La-doped Σ9 (114)[1$\bar{1}$0] symmetric tilt grain boundary in bcc Mo, Γ = 1/0.84 atoms/nm² by RPBE (remark: the same calculation in r2SCAN missed its lab check) => segregation energy from a substitutional site in bulk Mo (negative if bound) (most stable site) -2.97 eV